Calculated properties

compound; symmetry; functional; result
MgCuBaTe₃; Cmcm, No. 63; r2SCAN+rVV10; "orbital-resolved DOS at E_F for Ba 5d (eV⁻¹ per Ba atom) 0.12; orbital-resolved DOS at E_F for Cu 3d (eV⁻¹ per Cu atom) 0.50; orbital-resolved DOS at E_F for Te 5s (eV⁻¹ per Te atom) 0.005; orbital-resolved DOS at E_F for Te 5p (eV⁻¹ per Te atom) 0.76"
Ag2CuAuO4; Immm; r2SCAN+rVV10; "distance between the nearest copper and oxygen atoms 1.82 Å; distance between the nearest gold and oxygen atoms 1.99 Å; distance between the nearest silver and oxygen atoms 2.06 Å"
LiBeGaCl4; P21/m; r2SCAN+rVV10 shifted to the HSE06 gap; "long-wavelength index of refraction 1.86; ε_inf 3.48; refractive index at 589 nm 1.91; static electronic birefringence 0.058; optical anisotropy Δn (589 nm) 0.064; ν_d 28"
GaZnAg₆Ba₂; R3̄m, No. 166; r2SCAN meta-GGA; "magnitude of e²qQ/h at the Ga site 17.2 MHz; maximum gallium nuclear quadrupole resonance (NQR) frequency 8.58 MHz"